Calculated properties

At the HSE06 ΔSCF on r2SCAN geometries level, an O atom (neighbours Ga at 1.80 Å (which has 4 O), In at 2.17 Å (5 O), In at 2.29 Å (5 O)) in amorphous InGaZnO4 of low density (4.75 g/cm³) (defect-free, quenched sample 6) (remark: not checked against measurements; a learned potential made the glass) shows an O 1s core-level binding energy shift relative to the O average in the defect-free film of -0.35 eV.

At the HSE06 ΔSCF on r2SCAN geometries level, Sn_Al in corundum (Al2O3) (charge -1, atom: O with 3 Al at 1.79 to 1.89 Å, 1 Sn at 2.16 Å and 1 O at 2.29 Å, 2.2 Å from the defect) (remark: such values missed their lab check) shows an O 1s binding energy shift with respect to the pristine bulk of -1.42 eV.

According to RPBE ΔSCF on r2SCAN+rVV10 geometries, an O atom (bonded to C, and to Ta of the surface) of intact adsorbed HCOOH on bare cubic TaN(100), distorted (coverage 0.65 per nm²) (remark: not checked against measurements; the thin slab distorts; the surface is metastable, as it has a lower form; the slab is probably too thin, so it may be 0.4 eV off; at best metastable, as a reacted form is lower) has an O 1s BE shift (after adding the work function of the surface without adsorbates, reference: O attached to C in HCOOH vapor) of -3.89 eV.

According to HSE06 ΔSCF on r2SCAN geometries, an O atom (neighbours In at 2.09 Å (which has 5 O), In at 2.19 Å (6 O), In at 2.28 Å (6 O), In at 2.34 Å (5 O); 2.37 Å from the defect) at an O vacancy (charge +2; the missing O was bonded to 3 In and 1 Zn; nearest metals Zn at 2.1 Å, In at 2.2 Å, In at 2.5 Å, In at 2.7 Å and Zn at 3.4 Å) in amorphous indium-zinc oxide (1:1 In:Zn) (remark: not checked against measurements; a learned potential made the glass; without the cell's charged background, about 0.2 eV higher per unit of positive charge) has an O 1s core-level binding energy shift relative to the O average in the defect-free film of 0.28 eV.

According to HSE06 ΔSCF, an O atom (bonded to 1 O at 1.48 Å and 3 Hf at 2.18 to 2.66 Å; 5.3 Å from the defect's centre; 4.0 Å into the amorphous HfO2 from the interface) at an O vacancy with added 2 F (charge +2; 0.9 Å into the amorphous HfO2 from the interface) in a stack of a-HfO2 on a-InGaZnO4 (remark: atoms' shifts narrowly missed their lab check; one small model of the interface; includes a wider rearrangement of the stack; atoms move off their sites; the band offset between the layers probably has the wrong sign) has an O 1s core-level shift with respect to the mean binding energy in the interior of a-InGaZnO4 without the defect of 1.93 eV.

At the PBEsol ΔSCF on r2SCAN geometries level, Te_O in quartz (SiO2) [P3_221] (charge 0, atom: O with 2 Si at 1.61 to 1.63 Å, 3.5 Å from the defect) (remark: such values missed their lab check) shows an O 1s binding energy shift with respect to the pristine bulk of -0.06 eV.

According to r2SCAN ΔSCF on HSE06 geometries, an O atom (bonded to 1 H at 1.00 Å, 1 Si at 1.68 Å and 1 Ga at 2.15 Å; bonded to the added H; 0.6 Å into the amorphous InGaZnO4 from the interface) at interstitial H (charge +1; at the interface) in a stack of a-SiO2 on a-InGaZnO4 (remark: atoms' shifts narrowly missed their lab check; one small model of the interface; includes a wider rearrangement of the stack) has an O 1s core-level shift with respect to the mean binding energy in the interior of a-InGaZnO4 without the defect of 1.99 eV.

At the PBEsol ΔSCF on r2SCAN geometries level, an O atom (bonded to 1 Al at 1.87 Å and 2 Hf at 2.02 to 2.21 Å; 1.7 Å into the monoclinic HfO2(001) from the electrode's outer plane) in a stack of monoclinic HfO2(001) between Ti3AlC(001) electrodes (remark: atoms' shifts narrowly missed their lab check; one small model of the interface; the stack's own moments are left out; the shift's zero is unsure by a few tenths of an eV) shows an O 1s BE shift (reference: mean peak position in monoclinic HfO2(001), 3–5.5 Å from the metal) of -0.66 eV, an initial-state part of ΔEB(O 1s) w.r.t. the mean EB of sites 3–5.5 Å from the metal in monoclinic HfO2(001) of -0.22 eV and a screening part of the O 1s CLS vs. the mean line in m-HfO2(001) at 3–5.5 Å from the metal of -0.44 eV.

According to PBEsol ΔSCF on r2SCAN geometries, the (In_Ga–Ga_i) defect complex in β-Ga2O3 [C2/m] (charge +1, on the Ga site with 6 O at 1.94 to 2.07 Å, atom: O with 3 Ga at 1.86 to 2.04 Å and 1 In at 2.20 Å, 2.0 Å from the defect) (remark: such values missed their lab check) has a ΔEB(O 1s) relative to the same site in the perfect lattice of 0.19 eV and an O 1s XPS chemical shift vs. the mean of all oxygen sites in the defect-free crystal of 0.30 eV.

At the HSE06 ΔSCF on r2SCAN geometries level, V_O in α-BeO (charge 0, atom: O with 4 Be at 1.64 to 1.66 Å, 2.7 Å from the defect) (remark: such values missed their lab check) shows an O 1s binding energy shift with respect to the pristine bulk of -0.07 eV.

At the HSE06 ΔSCF on r2SCAN geometries level, the O atom (of those within 4 Å) whose 1s level changes most at an O vacancy holding one H (charge +1) in In-Ga-Zn oxide (amorphous, 1:4:1 metal atomic ratio) (remark: not checked against measurements; a learned potential made the glass; without the cell's charged background, about 0.2 eV higher per unit of positive charge; some sites include a lasting rearrangement of the glass) shows a mean O 1s core-level binding-energy shift over 6 sites (relative to the O mean in the defect-free film) of 0.43 eV, an O 1s binding energy minus its mean over O atoms in the defect-free film, lowest of 6 sites of -0.29 eV and an Eb(O 1s, highest of 6 sites) − Eb(O 1s, defect-free film mean) of 1.04 eV.

At the HSE06 ΔSCF on r2SCAN geometries level, an O atom (neighbours In at 2.06 Å (which has 4 O), Ga at 2.14 Å (5 O), In at 2.19 Å (5 O), Zn at 2.28 Å (5 O); 2.59 Å from the defect) at an O vacancy (charge +2; the missing O was bonded to 3 In and 1 Ga; nearest metals In at 2.2 Å, In at 2.4 Å, Ga at 2.6 Å, In at 2.8 Å and In at 3.8 Å) in In-Ga-Zn oxide (amorphous, 4:1:1 metal atomic ratio) (remark: not checked against measurements; a learned potential made the glass; without the cell's charged background, about 0.2 eV higher per unit of positive charge) shows an O 1s core-level binding energy shift relative to the O average in the defect-free film of 0.76 eV.

According to LAK ΔSCF on r2SCAN geometries, an O atom (neighbours Ga at 1.87 Å (which has 4 O), Zn at 1.90 Å (4 O), Zn at 1.96 Å (4 O), Zn at 1.98 Å (4 O)) in In-Ga-Zn oxide (amorphous, 1:3:2 metal atomic ratio) (undefected host, quenched structure no. 1) (remark: not checked against measurements; a learned potential made the glass) has an O 1s core-level binding energy shift relative to the O average in the defect-free film of -0.02 eV.

According to RPBE ΔSCF on r2SCAN+rVV10 geometries, an O atom (bonded to C and Ti, and to Ru of the surface) of intact adsorbed Ti(OMe)4 on bare RuAl (110) substrate (adsorbed at an areal density of 1.00/nm²) (remark: not checked against measurements) has a core-level O 1s binding-energy shift (relative to O bonded to C and Ti in gaseous Ti(OMe)4, after adding the adsorbate-free surface's work function) of -1.06 eV.

At the PBEsol ΔSCF on r2SCAN geometries level, an O atom (bonded to 1 Ti at 1.78 Å and 1 Zr at 2.04 Å with an angle of 149°; 2.0 Å from the defect's centre; 2.0 Å into the monoclinic ZrO2(010) from the electrode's outer plane) at a Ti vacancy (in the electrode's outer plane) in a stack of monoclinic ZrO2(010) between TiN(001) electrodes with 5.5 more O per nm² (remark: atoms' shifts narrowly missed their lab check; one small model of the interface; includes a wider rearrangement of the stack; atoms move off their sites; the shift's zero is unsure by a few tenths of an eV) shows a binding-energy shift of the O 1s photoelectron line from its mean position in defect-free m-ZrO2(010) at 3–5.5 Å from the metal of -0.34 eV, an O 1s core-level shift in the initial-state approximation, referenced to the average over sites 3–5.5 Å from the metal in defect-free m-ZrO2(010) of 0.13 eV and an O 1s ΔBE, final-state part (ref. mean line 3–5.5 Å from the metal in defect-free m-ZrO2(010)) of -0.47 eV.

At the LAK ΔSCF on r2SCAN geometries level, an O atom (neighbours Ga at 1.85 Å (which has 4 O), Ga at 1.92 Å (5 O), Ga at 1.98 Å (5 O)) in amorphous indium-gallium oxide (1:5 In:Ga) (undefected host, quenched structure no. 1) (remark: not checked against measurements; a learned potential made the glass) shows an O 1s core-level binding energy shift relative to the O average in the defect-free film of -0.24 eV.

According to PBEsol ΔSCF on r2SCAN+rVV10 geometries, an O atom (in O2Ru; bonded to Ru, and to Ru of the surface) of reacted RuO4 (split into O2Ru (on Ru) and 2 × O (on Ru)) on bare Ru(0001) (coverage 0.99 per nm²) (remark: not checked against measurements; other products may be lower) has an O 1s BE shift (after adding the work function of the surface without adsorbates, reference: O attached to Ru in RuO4 vapor) of -4.33 eV.

At the HSE06 ΔSCF on r2SCAN geometries level, an O atom (neighbours Ga at 1.84 Å (which has 3 O), In at 2.13 Å (6 O), In at 2.15 Å (6 O); 3.07 Å from the defect) at an O vacancy (charge 0; the missing O was bonded to 1 In, 1 Ga and 1 Zn; nearest metals Zn at 1.5 Å, Ga at 1.7 Å, In at 2.1 Å, Ga at 2.9 Å and Zn at 3.5 Å) in amorphous In-Ga-Zn oxide (In:Ga:Zn = 2:1:1) (remark: not checked against measurements; a learned potential made the glass) shows an O 1s core-level binding energy shift relative to the O average in the defect-free film of -0.28 eV.

According to LAK ΔSCF on r2SCAN geometries, an O atom (bonded to 3 Hf at 2.07 to 2.27 Å; 2.3 Å from the defect's centre; 4.7 Å into the monoclinic HfO2(010) from the electrode's outer plane) at an O vacancy (4.3 Å into the monoclinic HfO2(010) from the electrode's outer plane) in a stack of monoclinic HfO2(010) sandwiched between TiN(001) electrodes with an excess of 3.7 O atoms/nm² (remark: atoms' shifts narrowly missed their lab check; one small model of the interface; includes a wider rearrangement of the stack; the shift's zero is unsure by a few tenths of an eV) has a binding-energy shift of the O 1s photoelectron line from its mean position in defect-free m-HfO2(010) at 3–5.5 Å from the metal of 0.01 eV.

At the HSE06 ΔSCF level, an O atom (bonded to 4 Hf at 2.03 to 2.32 Å; 2.5 Å from the defect's centre; 3.3 Å into the amorphous HfO2 from the interface) at an O vacancy (charge 0; 4.4 Å into the amorphous HfO2 from the interface) in a stack of a-HfO2 on a-In3GaZn2O8 (remark: atoms' shifts narrowly missed their lab check; one small model of the interface; includes this model's interface dipole) shows an O 1s core-level shift with respect to the mean binding energy in the interior of a-In3GaZn2O8 without the defect of -0.14 eV.

At the PBEsol ΔSCF on HSE06 geometries level, an O atom (bonded to 2 Si at 1.61 Å with an angle of 142°; 2.5 Å into the amorphous SiO2 from the interface) in a stack of Si(001)–SiO2 interface model 4 (remark: atoms' shifts narrowly missed their lab check; one small model of the interface) shows an O 1s binding energy shift relative to the average inside the amorphous SiO2 of -0.26 eV, an initial-state shift ΔEB of the O 1s level relative to its mean in the interior of the amorphous SiO2 of 0.02 eV and a ΔBE(O 1s) from final-state screening (vs. a-SiO2 interior average) of -0.28 eV.

At the PBEsol ΔSCF on r2SCAN+rVV10 geometries level, a surface O atom (bonded to 3 La, and to Si of the adsorbate; 0.1 Å below the adsorbate-free surface's top heavy atom) beside the adsorbed product of the step O-H* + SiMe3(NMe2) → O-SiMe3* + HNMe2 on hydroxylated hexagonal La2O3(0001), with 10.0 OH per nm² (coverage 0.83 per nm²) (remark: its lab check passed, but had no case like this; one of several forms of this termination; the surface is metastable, as it has a lower form; the substrate's O line converged slowly; the product may have lower forms; a little less sure, as it converged slowly) shows an O 1s core-level shift with respect to the substrate line of 1.62 eV.

At the r2SCAN ΔSCF level, an O atom (neighbours In at 2.09 Å (which has 5 O), In at 2.10 Å (5 O), In at 2.21 Å (6 O); 2.7 Å from the defect) at an O vacancy holding one H (charge +1; as H on metal; the missing O was bonded to 3 In and 1 Zn; nearest metals In at 2.1 Å, In at 2.2 Å, Zn at 2.4 Å, In at 2.8 Å and In at 3.4 Å) in In-Ga-Zn oxide (amorphous, 10:1:1 metal atomic ratio) (remark: not checked against measurements; a learned potential made the glass; without the cell's charged background, about 0.2 eV higher per unit of positive charge) shows an O 1s core-level binding energy shift relative to the O average in the defect-free film of -0.20 eV.

At the LAK ΔSCF on r2SCAN geometries level, an O atom (neighbours Ga at 1.89 Å (which has 4 O), In at 2.12 Å (6 O), In at 2.31 Å (5 O)) in In-Ga-Zn oxide (amorphous, 2:2:1 metal atomic ratio) (undefected host, quenched structure no. 1) (remark: not checked against measurements; a learned potential made the glass) shows an O 1s core-level binding energy shift relative to the O average in the defect-free film of 0.35 eV.